## ZrPdP (Pnma)
r²SCAN results
solar absorptance αs (flat surface): 50 %
plasmonic quality factor −ε1/ε2 at 633 nm: 0.00
reflectance at 633 nm: 50 %
T_vis (daylight, 10 nm thick film): 22 %
absolute reflectance anisotropy between polarizations at 633 nm: 3 points
median-to-maximum ratio of the plasma frequencies along the three principal axes: 0.91

## RbCdSbTe3 (Cmc2_1)
r²SCAN results
high-frequency dielectric constant: 10.58

## Rb2AgCl (Cmcm)
r²SCAN results
formation enthalpy: -1.05 eV atom⁻¹

## BaPdSn3 (I4mm)
r²SCAN results
formation enthalpy: -0.67 eV atom⁻¹

## Li2MgBr4 (Pmn2_1)
r²SCAN results
net spin moment: 0.00 μ_B/atom

## cubic perovskite cesium calcium fluoride (Pm-3m)
r²SCAN results
calculated Eg^dir: 8.07 eV

## Rb2Sr2W3O12 (C2)
r²SCAN results
formation enthalpy: -2.65 eV atom⁻¹

## SnNCl (Pmmn)
rev-vdW-DF2 results
ρ_calc: 4.73 g cm⁻³
E_hull (compound itself excluded from the hull): 269 meV atom⁻¹

## InTeBr (P21/c)
the Wannier-Mott model (on r²SCAN's masses and permittivity) results
exciton Bohr radius (Wannier-Mott model): 13.6 angstrom
exciton binding energy in the hydrogenic Wannier model: 0.092 eV

## bismuth uranate (Bi2UO6) (P-3m1)
HSE06 results
calculated Eg^dir: 3.14 eV

## SrTiCl6 (P-1)
HSE06 results
calculated Eg^dir: 3.56 eV

## SnW3O9 (P6/mmm)
r²SCAN results
formation enthalpy: -2.11 eV atom⁻¹

## LiIn2 (F-43m)
GGA-PBEsol results
ω_log: 7.6 meV
λL (clean limit): 41 nm
intrinsic coherence length ξ0: 784 nm
superconducting gap variation over the Fermi surface: 18 %
electron–phonon coupling constant times mean square phonon energy: 118 meV²

## RbBi2F7 (Cmcm)
HSE06 results
calculated Eg^dir: 6.71 eV
calculated band gap in the presence of spin-orbit coupling: 5.71 eV

## PrPd5Zn2 (I4/mmm), (100) surface
GGA-PBEsol results
specific surface energy: 1.50 J/m²

## ThTiBr8 (I-4)
r²SCAN+rVV10 with independent particles and HSE06's gap results
ε∞ (IPA): 4.28
difference in optical absorption threshold between polarizations: 0.01 eV
theoretical maximum solar cell efficiency for a film 500 nm thick: 10.0 %
α at λ = 589 nm: 0.00 per μm

## sulfuric acid (H2SO4) (C2/c)
r²SCAN+D4, at 0 K, by one route results
Psp: 0.0 μC cm⁻²

## BaHgSe2 (Cmc2_1)
r²SCAN with independent particles and vdW-DF-cx's gap, where absorption reaches 1 per μm results
E(α = 1 μm⁻¹): 0.95 eV

## NaCl-type tin antimonide
r²SCAN results
signed spin polarisation of the current (majority +, minority −): 0.0 %

## ThSiH (Cmcm)
phonons alone in r²SCAN, at 300 K results
electronic mean free path ℓ at T = 300 K calculated with r²SCAN: 7.0 nm

## CsBaI3 (P4/nmm)
r²SCAN, of the electrons alone results
birefringence: 0.003
optical refractive index: 1.867

## LuPdAs (P-62m)
r²SCAN results
plasmonic quality factor −ε1/ε2 at 633 nm: 0.00
reflectance at 633 nm: 48 %
T_vis (daylight, 10 nm thick film): 28 %
absolute reflectance anisotropy between polarizations at 633 nm: 2 points
average interband ε2 from 800 to 2500 nm: 10.5
spectrally averaged (700–1350 nm) volume-normalised absorption of a small nanosphere in water: 3.0 μm² per μm³

## thallium tellurite (Tl2TeO3) (Pna2_1)
r²SCAN+rVV10 results
ρ_calc: 8.16 g cm⁻³
cohesive energy of the solid: 3.63 eV atom⁻¹

## SrZrWN3 (P3m1), wavelength: 633, thickness: 10
PBEsol, for the best-conducting or the mean polarisation results
Epl of the lowest plasmon mode (best-conducting or average polarization): 13.88 eV
photon energy at which the imaginary part of the interband dielectric function reaches 1 (highest-conductivity polarization or polarization average): 0.39 eV